Simulation summary

Crystal & Space group & System & Theory & Remark & Result \\
\hline
hydroxylated monoclinic HfO2(-111), with 2.3 terminal OH and 2.3 bridging OH per nm² & - & N atom (in C12H30N4W; bonded to C and W, and to Hf of the surface) of reacted W(NtBu)2(NMe2)2 (turned into C12H31N4OW (with OH from the slab, on Hf and O)), coverage 0.57 per nm² & PBEsol ΔSCF on r2SCAN+rVV10 geometries & not checked against measurements; other products may be lower & core-level N 1s binding-energy shift (relative to N bonded to C and W in gaseous W(NtBu)2(NMe2)2) -0.31 eV \\
(100) surface of Si$_{0.5}$Ge$_{0.5}$ in the 2×1 reconstruction with one H at each end of every dimer & - & etch step (*Ge)2(*SiH)Ge• + HF(g) → (*Ge)2(*SiH)GeF + H(g) (the dangling bond taking F from HF), lateral cell size: 1.22 nm² & r2SCAN+rVV10 & not checked against measurements; one random arrangement of the alloy & reaction energy (from the separated reactants to the separated products) 1.10 eV \\
rutile SnO2 & P42/mnm & Al on Sn's site next to Ta on Sn's site, in its lowest form at each charge & HSEsol & the supercell may bias an open shell's anisotropy; not checked against measurements & lowest principal value of the elastic dipole (positive if it expands the crystal) (charge +1, Fermi level at the valence band top) -17.0 eV; middle principal value of the elastic dipole (positive if it expands the crystal) (charge +1, Fermi level at the valence band top) -16.7 eV; highest principal value of the elastic dipole (positive if it expands the crystal) (charge +1, Fermi level at the valence band top) -4.7 eV \\
arsenic triselenide & #12 & Be-on-As substitution, at the 4i position with 6 Se nearest neighbours at 2.68 Å on average & r2SCAN+rVV10 & - & Bader charge of the Be atom (defect charge +1) 1.63 e; Bader charge of the Be atom (defect charge -1) 1.63 e \\
aqueous reaction SnF$_{3}$-OSi(OH)$_{3}$ + H$_{3}$PO$_{4}$ (Sn–O cleavage, Sn silicate cluster model) & - & 3 additional explicit water molecules, 1 M etchant, pathway in which the metal first binds the incoming group & PBE0-D3(BJ)/SMD//B3LYP-D4 & this method missed its lab check; includes the metal's uptake of water; the metal may hold too few waters; forms with a further bridge, which can be much lower, were left out & Gibbs energy of the reactant complex relative to the separated reactants (25 °C) -115.8 kJ/mol; Gibbs energy of the first transition state relative to the separated reactants (Sn-O forms, 25 °C) -55.2 kJ/mol; Gibbs energy of the first intermediate relative to the separated reactants (with the bond whole and a new group other than water on the metal, 25 °C) -128.2 kJ/mol; Gibbs energy of the second intermediate relative to the separated reactants (with the bond whole and a new group other than water on the metal, 25 °C) -104.7 kJ/mol; Gibbs energy of the third transition state relative to the separated reactants (Sn-O breaks, 25 °C) -61.7 kJ/mol; Gibbs energy of the product complex relative to the separated reactants (25 °C) -117.7 kJ/mol \\
bare RuO$_{2}$(110) surface & - & ordered monolayer of the phosphonic acid C6H7O3P (R-PO(OH)2 → RPO3H* + H*, R = phenyl, H* on a surface anion), 2.55 molecules/nm², 1 per cell & rev-vdW-DF2 & r2SCAN+rVV10's magnetism here may be an artefact; without spin, though the layer may be magnetic & mean number of bonds to the surface 2 per molecule; mean bond length from the molecule's O to the surface's Ru 2.08 Å \\
a-InGaZnO (In:Ga:Zn = 3:2:1) & - & H atom (neighbours Ga at 1.63 Å (which has 4 O), Zn at 2.25 Å (4 O), In at 2.42 Å (5 O); nearest O at 2.46 and 2.52 Å) at an O vacancy holding one H (charge -1; as H on metal; the missing O was bonded to 2 In, 1 Ga and 1 Zn; nearest metals Ga at 1.9 Å, Zn at 2.1 Å, In at 2.2 Å, In at 2.4 Å and In at 3.6 Å) & HSE06 on r2SCAN geometries & such values missed their lab check, which had only other elements; a learned potential made the glass; it may ionize in a larger cell; metals trap two of the electrons, and in HSE06 such forms are almost never as stable as charge +1 & quadrupole coupling C_Q of ²H 0.063 MHz; field-gradient asymmetry η 0.11 \\
HCHO(ads) on Ru(0001) at a preadsorbed hfac coverage of 1.3 nm⁻² & - & 1.59 nm² cell, hfac: hexafluoroacetylacetonate & RPBE//rev-vdW-DF2 & the same calculation in rev-vdW-DF2 missed its lab check on clean surfaces & adsorption energy (negative if bound) -0.58 eV \\
Al$_{4}$Sb$_{3}$As & #215 & Zn-on-Al substitution, ordered alloy & r2SCAN+rVV10 with HSE06 band edges & spin-orbit coupling matters here, and is left out; may be too deep; only probably shallow; this method missed its lab check & transition level above valence band (0/-1) 0.13 eV; transition level below conduction band (0/-1) 1.29 eV \\
N/Mo(110) at a coverage of 4.8 atoms/nm² & - & recoil ejection of N from the surface, individual trajectory of nitrogen recoiling perpendicularly outward from the very top of the slab, initial kinetic energy 7.613 eV, 3 N–Mo bonds to the surface, 0 K, 0.84 nm² cell & r2SCAN molecular dynamics & - & greatest force pulling the N back 6.42 eV/Å; rise of the N at the greatest force 0.80 Å; angle of its flight from the normal (as the N comes clear) 20 degrees; kinetic energy of its lateral motion (as the N comes clear) 0.04 eV; kinetic energy of the slab (as the N comes clear) 0.31 eV; largest displacement in the slab (as the N comes clear) 0.23 Å \\
wurtzite gallium nitride & - & Al-on-Ga substitution next to a Mn-on-Ga substitution, charge +1, spin 3/2, about C1 symmetry, nucleus: Al with 4 N at 1.88 to 1.90 Å, part of the defect, 3.21 Å from the atom with the most spin & DD-PBE0 on HSE06 geometries & the isotropic part lacks core polarization & isotropic ²⁷Al hyperfine coupling a 6.50 MHz; axial ²⁷Al hyperfine coupling b (A∥ = a + 2b) 0.78 MHz \\
β-Si$_{3}$N$_{4}$(0001) at a coverage of 6.0 F nm⁻² plus 6.0 NH nm⁻² & - & ligand transfer F* + SOCl2 → Cl* + SOFCl, which hands Cl to a top Si atom (originally bonded to 3 N and 1 F), in-plane supercell area: 1.50 nm2 & ωB97M-V//r2SCAN+rVV10 with a CCSD(T) cluster correction & not checked against measurements & adsorption energy before reaction (negative if bound) -0.51 eV; reaction energy (from the separated reactants to the separated products) 0.58 eV; reaction energy (from the separated reactants to the adsorbed products, before desorption) 0.27 eV; desorption energy of the gaseous product 0.31 eV \\
c-silicon & - & Pt on a lattice site next to Sb on a lattice site, charge 0, spin 1/2, about Cs symmetry, nucleus: Si with 4 Si at 2.35 to 2.37 Å, 3.85 Å from the atom with the most spin, mean of 2 alike & PBEsol on HSE06 geometries & - & net spin on the atom (in its Voronoi cell) 0.038 electrons \\
Ni substituting for Ru at the Σ7 (321)[-111] symmetric tilt grain boundary in CsCl-type RuAl & - & substituting for Ru 2.2 Å from the boundary plane, one solute atom per 1.00 nm² & r²SCAN & not checked against measurements & segregation energy from a substitutional site in bulk RuAl (negative if bound) 0.00 eV \\
alpha-alumina & #167 & Hf-on-Al substitution next to a Hf-on-Al substitution, charge 0, spin 1, about Ci symmetry, nucleus: O with 2 Al at 1.77 to 1.86 Å and 2 Hf at 2.07 to 2.11 Å, 2.07 Å from the atom with the most spin, mean of 2 alike & PBEsol on HSE06 geometries & the ground state is unsure; the sign means little, as η is near 1 & quadrupole coupling eQVzz/h of ¹⁷O -1.73 MHz \\
free-standing (100) slab of polar orthorhombic (Pca21) ZrO$_{2}$ with 6 cation layers & - & c as polar axis, peroxo groups on both surfaces from 2 additional O per 26 Å² on each & r2SCAN on r2SCAN+rVV10 geometries & not checked against measurements; the bare film is only metastable & energy change from the bare film (per O added as a peroxide, taking up O2, negative if favorable) 0.407 eV \\